Computed values

| crystal | symmetry | system | theory | result |
|---|---|---|---|---|
| ReSSe | P-3m1, #164 | +2% isotropic strain within the (0001) plane | r²SCAN+D3(BJ) | volume 19 Å3/atom |
| MnCoNi6 | C2/m, #12 | +0.5% isotropic strain within the (001) plane | GGA-PBE | N(E) within ~0.2 eV of EF 1.309 states/eV per atom; spin polarization ratio near the Fermi energy -64.68 %; largest atomic spin magnetic moment 3.283 μB; total energy per atom referenced to zero strain 0.500 meV/atom; mean biaxial stress (tension positive) 1.433 GPa |